First-principles data

HISS gives a Ga vacancy near the interface between HfO₂ and GaAs(110) (5.0 Å deep in GaAs at the lower interface 2, GaAs(110)/HfO₂, 4 As neighbours) (remark: one site in one model; the same calculation in HSE06 missed its lab check) a -2/-3 trap level above the GaAs valence band edge of 0.95 eV.
HISS gives an As vacancy with added O near the Al₂O₃/As-terminated GaAs(001) interface (0.7 Å deep in GaAs, interface 1, top As-terminated GaAs(001)/Al₂O₃ interface) (remark: one site in one model; the same calculation in HSE06 missed its lab check) a +1/-1 trap level above the GaAs valence band edge of 0.78 eV.